- RbMgSbBr6 in P312, (11-20) surface plane, d_slab = 3.5 Å: HSEsol (remark: doubtful: the cell's symmetry or starting geometry may have kept it from a lower structure) electron affinity 4.07 eV
- LiTiSi2O6 in C2/c, (001) surface, 7.4 Å film: hybrid DFT (HSE06) electron affinity 3.85 eV
- RbO4I in I4_1/a, (001) surface plane, d_slab = 9.7 Å: HSEsol electron affinity 4.25 eV
- ordered Hg0.5Zn0.5S0.5Se0.5 in P222_1, (110) surface plane, d_slab = 4.1 Å: DFT (r2SCAN) electron affinity 3.85 eV
- ScWN3 in P2_1/m, (001) surface plane, d_slab = 7.5 Å: hybrid DFT (HSE06) electron affinity 2.91 eV
- SnTeS4 in P2/m, 2D slab, 4-layer-thick film: optPBE-vdW electron affinity 5.34 eV
- Na2LiPSe4 in I-4, (100) surface, 7.1 Å film: r2SCAN+D3(BJ) electron affinity 3.66 eV
- CdIn2GeAs4 in I-42m, (100) surface plane, d_slab = 9.0 Å: DFT (r2SCAN) electron affinity 4.53 eV
- YAsS in Pnma, (010) surface plane, d_slab = 3.8 Å: DFT (PBEsol) electron affinity 4.81 eV
- InGaSTe in P-3m1, sheet, 3 layers: HSE06+D3 (remark: doubtful) electron affinity 4.78 eV
- NaMgSb in P4/nmm, (101) surface, 11.8 Å film: DFT (PBEsol) electron affinity 4.15 eV
- RbCaSb in P4/nmm, (100) surface, 13.3 Å film: hybrid DFT (HSE06) electron affinity 2.28 eV